First-principles data

* trigonal Ir₃Ru₇ [P3m1, No. 156], strained +1.12% in shear between [112̄0] and [11̄00]: MACE-MPA-0 (machine-learned potential) energy relative to the unstrained cell 1.308 meV/atom, shear stress 2.670 GPa
* orthorhombic NiPtFeMn [Pmmm, No. 47], +2% (100) biaxial strain: MACE-MPA-0 (machine-learned potential) (remark: not the ground state) energy relative to the unstrained cell 7.914 meV/atom, mean in-plane stress, positive in tension 4.573 GPa
* WMo2CrN4 [P3m1], -4.5% uniaxial strain along [0001]: PET-OMat-S (machine-learned potential) energy relative to the unstrained cell 39.84 meV/atom, uniaxial stress, positive in tension -29.91 GPa
* monoclinic VNb₂TaO₁₀ [Pm, No. 6], -0.75% (001) biaxial strain: PET-OMat-S+D3(BJ) (machine-learned potential) energy relative to the unstrained cell 0.996 meV/atom, mean in-plane stress, positive in tension -1.575 GPa
* ordered Hf₀.₅Zr₀.₅S₂, 2D sheet, uniaxial strain of +2.4% parallel to the shortest primitive vector: LDA energy relative to the unstrained cell 5.366 meV/atom, uniaxial stress, positive in tension 1.899 N/m
* monoclinic ordered Rb₀.₅Li₀.₅F [C2/c, No. 15], ε_[100] = -1%, uniaxial: GGA-PBEsol energy relative to the unstrained cell 0.254 meV/atom, uniaxial stress, positive in tension -0.517 GPa
* rhombohedral PbBaS₂ [R3̄m, No. 166], -3% axial strain along [112̄0] at fixed cross-section: GGA-PBEsol energy relative to the unstrained cell 7.585 meV/atom, uniaxial stress, positive in tension -2.797 GPa
* CdHgSeTe [P3m1], -1.5% uniaxial strain along [0001]: r²SCAN energy relative to the unstrained cell 1.333 meV/atom, uniaxial stress, positive in tension -0.830 GPa
* orthorhombic Sn₃HfO₈ [C222, No. 21], -0.75% (001) biaxial strain: SevenNet-0+D3(BJ) (machine-learned potential) energy relative to the unstrained cell 0.748 meV/atom, mean in-plane stress, positive in tension -1.146 GPa
* hexagonal W₃Ta₂CN₄ [P6̄m2, No. 187], -2% (112̄0) biaxial strain: r²SCAN (remark: doubtful) energy relative to the unstrained cell 21.74 meV/atom
* hexagonal In₂ZnS₄ [P6₃mc, No. 186], ε_[11̄00] = -3%, uniaxial: PET-OMat-S+D3(BJ) (machine-learned potential) energy relative to the unstrained cell 4.728 meV/atom, uniaxial stress, positive in tension -2.197 GPa
* orthorhombic Si₃Ge₂Sn [Imm2, No. 44], -0.5% (001) biaxial strain: GGA-PBE energy relative to the unstrained cell 0.507 meV/atom, mean in-plane stress, positive in tension -0.635 GPa